DFT results

Within r²SCAN+rVV10, the (110) facet of BaBi3 in Pm-3m (a half-occupied layer of Bi termination above BaBi) is found to have a work function of 3.78 eV.
Within r²SCAN, the (001) facet of Au2Mg3Sc in Pmc2_1 (Mg termination above Au) is found to have a work function of 3.65 eV.
The (110) facet of ordered SrTe0.2Se0.8 in I4/m (a half-occupied layer of SrTe termination above SrSe, from the bulk band edges) was studied in r²SCAN+rVV10, where its ionization potential equals 5.04 eV.
The (011) facet of Ag3MgZn4 in Immm (a half-occupied layer of Zn termination above Zn and Ag and, on the other side, a half-occupied layer of Zn termination above Ag) was studied in r²SCAN, where its mean surface energy equals 1.06 J/m² and its mean tensile surface stress averaged over directions equals 0.9 N/m.
Within r²SCAN+rVV10, EuNO4 in Aem2 is found to have a theoretical band gap of 0.13 eV.
Within r²SCAN, the (110) facet of Al3LaO6 in C2/c (2 O termination above Al, from the bulk band edges) is found to have an ionization potential of 7.51 eV.
I at the Te position in SnTe in Pnma (under the most favorable growth conditions for the defect) was studied in r²SCAN+rVV10 with HSE06 band edges, where its formation energy with Fermi level in mid gap equals 0.57 eV.
The (101) surface of MgPtAl in Pnma (ending in MgPt over Mg) was studied in r²SCAN, where its outer atoms move out from slab middle (Pt) equals -0.11 Å and its outer atoms move out from slab middle (Mg) equals -0.07 Å.
Within r²SCAN with HSE06 band edges, F at the S position in zincblende SZn in F-43m is found to have a transition level above valence band (+1/-1) of 2.55 eV and a transition level below conduction band (+1/-1) of 0.82 eV.
The (-121) facet of Tm2(C2O4)3·6H2O in P-1 (TmC2O6H5 termination above CO3H, from the bulk band edges) was studied in HSE06 (remark: 4f levels left out), where its ionization potential equals 8.31 eV.
A statistically disordered mixed crystal of CdS0.75Se0.25 in P6_3mc was studied in HSE06, where its theoretical band gap with spin-orbit coupling equals 1.97 eV, its theoretical gap bowing equals 0.24 eV and its bowing with spin-orbit coupling equals 0.36 eV.
Within HSE06, a pair made of Si at the Hf position and Ga at the Hf position in ordered Hf0.5Zr0.5O2 in Pc (chemically ordered alloy) (remark: the host may rearrange around Ga_Hf–Si_Hf(+2); shallow levels aren't counted) is found to have a highest stable charge of 2 e.
Within r²SCAN+rVV10, a dilute Pd impurity in Bi2CaMn in P4/nmm (remark: it replaces Mn) is found to have a heat of solution at saturation of 0.68 eV, a change of volume of -6.8 Å³ per solute atom and a solute moment of 0.1 μB.
Nb at the Zr position in ordered Hf0.75Zr0.25S2 in R-3m was studied in r²SCAN+rVV10 with HSE06 band edges (remark: further charges may be stable), where its unpaired electrons (charge +1) equals 0.00, its unpaired electrons (charge 0) equals 1 and its unpaired electrons (charge -1) equals 2.
Within r²SCAN, Sn at the Al position in α-Al2O3 in R-3c is found to have a metastable transition level above valence band (+1/0) of 5.12 eV and a metastable transition level above valence band (0/-1) of 4.99 eV.
Within r²SCAN, the (0001) facet of AgBa6Pd in P-31c (a half-occupied layer of Ag termination above 3 Ba) is found to have an outer atoms move out from slab middle (Ag) of 0.02 Å.
Within r²SCAN, a pair made of Ge at the Zr position and Ga at the Zr position in monoclinic O2Zr in P2_1/c is found to have a binding energy (positive if they attract) (Ga_Zr(0) + Ge_Zr(0) → Ga_Zr–Ge_Zr(0)) of 0.46 eV, a binding energy (positive if they attract) (Ga_Zr(-1) + Ge_Zr(0) → Ga_Zr–Ge_Zr(-1)) of 0.30 eV and a binding energy (positive if they attract) (Ga_Zr(-1) + Ge_Zr(-2) → Ga_Zr–Ge_Zr(-3)) of 0.00 eV.
Within r²SCAN, the (100) facet of CoGa5Tm in P4/mmm (TmCoGa2 termination above 3 Ga) is found to have a work function of 4.15 eV.
Within HSE06, Pb on Bi's site in BiSb3Te6 in R-3m is found to have a transition level above valence band (0/-1) of 0.00 eV and a transition level below conduction band (0/-1) of 0.52 eV.
Antisite S on the Si sublattice in tetragonal S2Si was studied in r²SCAN with HSE06 band edges, where its transition level above valence band (-1/-2) equals 2.89 eV, its transition level below conduction band (-1/-2) equals 1.31 eV, its transition level above valence band (-2/-4) equals 4.12 eV and its transition level below conduction band (-2/-4) equals 0.08 eV.
Within r²SCAN, the (001) facet of Bi2CaO4 in C2/m (O termination above Bi, from the bulk band edges) is found to have an ionization potential of 5.85 eV.
Zr migration by the interstitial mechanism in LiTaO3 in R3c (rhombohedral, charge +4) was studied in r²SCAN (remark: The r2SCAN search in the smaller supercell gave a path whose top lies 0.2 eV above this path's highest saddle in that same cell; In r2SCAN the search met a form with two or more host atoms on other elements' sites, 1.7 eV under the path's top), where its migration barrier (in all three dimensions) equals 4.24 eV.
The (112) facet of D022 Al3V (Al3V termination above Al3V) was studied in r²SCAN, where its outer atoms move out from slab middle (V) equals -0.11 Å.
Within r²SCAN, the (001) surface of LaTiNbIr2 in I-4m2 (ending in half a plane of La over Ir) is found to have a tensile surface stress averaged over directions of 1.2 N/m.